As measured, WC (P-6m2) has a band gap of 0 eV (a metal, no gap). According to r²SCAN, hexagonal WC has a theoretical energy band gap of 0.0 eV.